{"formula": "monoclinic ZrO2", "sg": "P21/c", "xc": "optB88-vdW//rev-vdW-DF2", "remark": "not checked against measurements", "harmonic-phonon reaction enthalpy for formation from solid Zr and O2 gas (298 K, 1 bar) [eV/atom]": -3.715}
{"formula": "amorphous InGaZnO4 of low density (5.53 g/cm³)", "case": "Ga atom (bonded to 4 O; 2.93 Å from the defect) at interstitial H (charge -1; as a hydroxyl; nearest metals Zn at 2.3 Å, In at 2.6 Å, Zn at 2.9 Å, In at 2.9 Å and Ga at 2.9 Å)", "xc": "r²SCAN", "remark": "such values missed their lab check; a learned potential made the glass; metals trap two of the electrons, and in HSE06 such forms are almost never as stable as charge +1", "⁷¹Ga NMR quadrupolar coupling parameter C_Q [MHz]": -14.0, "electric-field-gradient (EFG) asymmetry η": 0.48}
{"formula": "monoclinic HfO2(-111) hydroxylated to 2.3 bridged and 2.3 terminal OH groups/nm²", "case": "O atom (bonded to C and Si, and to Hf of the surface; one of 2 alike) of intact adsorbed Si(nPr)(OMe)3, coverage 0.76 per nm²", "xc": "r²SCAN ΔSCF on r²SCAN+rVV10 geometries", "remark": "its lab check passed, but had no case like this", "binding energy Eb of the oxygen 1s level with respect to the vacuum level of the surface without adsorbates (calibrated to one measured line) [eV]": 537.02, "O 1s CLS relative to the substrate component [eV]": 1.82, "initial-state part of BE(O 1s) − BE(substrate O 1s) [eV]": 0.83, "ΔBE_final(O 1s) vs. substrate peak [eV]": 0.99}
{"formula": "diamond cubic Si", "sg": "Fd-3m", "case": "Cu_{i}–Zn_{Si}, charge +1, spin 1, about C3v symmetry, nucleus: Cu with 1 Zn at 2.34 Å and 6 Si at 2.55 to 2.58 Å, part of the defect, 2.58 Å from the atom with the most spin", "xc": "PBEsol on HSE06 geometries", "remark": "not checked against measurements; the ground state is unsure; probably depends on the cell's size", "⁶³Cu quadrupole coupling constant CQ [MHz]": -0.35}
{"formula": "α-cristobalite SiO2(101) with NH2 at an areal density of 4.9 × 10¹⁴ cm⁻²", "case": "reaction N-H* + InMe3 → N-InMe2* + CH4 (first ligand exchange), 1.63 nm² cell", "xc": "HSE06-D3(BJ)//r²SCAN+rVV10 with a ωB97M-V cluster correction", "remark": "r2SCAN+rVV10 missed its lab check on barriers; the surface is metastable, as it has a lower form", "barrier height ΔE‡ referenced to the adsorbed reactant state [eV]": 1.52, "TS energy relative to isolated reactants [eV]": 0.34, "backward activation energy from the adsorbed product complex [eV]": 1.72}
{"formula": "NH(ads) → H(ads) + N(ads) on Rh(111) at 4.0 nm⁻² C precoverage", "case": "1.01 nm² cell", "xc": "optB88-vdW//rev-vdW-DF2", "remark": "not checked against measurements; the layer rearranges into a higher form than its reference, and a lower one may exist", "ΔE of reaction with adsorbates at infinite separation [eV]": 0.40}
{"formula": "reaction Ru(CH3)Cp(CO)2* → Ru(CH3)(CO)2* + (Cp)* on Ru(0001)", "xc": "rev-vdW-DF2", "remark": "this method missed its lab check; it probably has a faster way to split; DFT didn't follow the whole path", "Ea from the adsorbed reactant [eV]": 0.74, "saddle-point energy with respect to the gaseous reactant [eV]": -2.09}
{"formula": "H-transfer step from adsorbed CH3CCCCH to the Mo(110) surface, CH3CCCCH* → CH2CCCCH* + H*", "xc": "harmonic transition-state theory on optB88-vdW//rev-vdW-DF2", "remark": "the same calculation in rev-vdW-DF2 missed its lab check on barriers", "log10 of the forward rate coefficient in s⁻¹ at 200 °C": 6.9, "log10 of the forward rate coefficient in s⁻¹ at 300 °C": 7.9, "log10 of the forward rate coefficient in s⁻¹ at 400 °C": 8.7, "log10 of the reverse rate constant in s⁻¹ at 300 °C, per site at unit coverages": 7.5, "log10 of the reactive sticking coefficient at 300 °C": 0.0}